Simulation summary

the Cu Σ17(410) GB with a loose-site vacancy was studied in LDA (CP2K, on a learned potential's structure, transmission mesh ang: 130), where its RA equals 0.263 fΩ m².
Within BEEF-vdW (VASP), O/Ti(0001) after exposure to 100 L of O2 at 350 K is found to have a differential O adsorption energy at the final coverage of -4.21 eV and a mean adsorption energy of oxygen of -5.20 eV.
a single molecule of (H3C)3Si-OH was studied in ωB97M-V (Psi4, def2-TZVPD, basis: def2-QZVPPD), where its ΔE_rxn (with CF radical) equals -2.243 eV.
Mo Σ13(510) GB + S_Mo (open site) was studied in r2SCAN meta-GGA, where its energy of segregation per defect equals -1.01 eV and its grain-boundary free volume equals 1.09 angstrom.
Within PET-MAD (a learned potential), the W Σ13(510) GB with interstitial P at site 3 is found to have an energy of segregation per defect of -2.05 eV, a grain-boundary energy γGB of 0.94 J m-2 and a grain-boundary free volume of 0.760 angstrom.
a Σ = 13 (134) molybdenum grain boundary with O inserted in cavity 3, a second O in place of the loosely packed Mo atom and a monovacancy in place of the tightly packed one was studied in PET-MAD (a learned potential), where its energy of segregation per defect equals -1.76 eV, its grain-boundary energy γGB equals 0.0700 J m-2 and its grain-boundary free volume equals 1.73 angstrom.
P in a void of the film (site 2, with 1 Ti and 4 Si as neighbours) at a contact of amorphous Ti0.50Si0.50 on Si, sample 1 was studied in HSE06 + SOC, where its segregation energy relative to the bulk equals -0.77 eV and its ΔSBH for electrons equals 0.110 eV.
Within r2SCAN (our DFT code, on a learned potential's structure, mesh ang: 32), a Σ11(332) grain boundary in tungsten with host atoms replaced by fluorine at the most spacious site and by hydrogen at the most crowded site is found to have an energy of segregation per defect of -1.17 eV.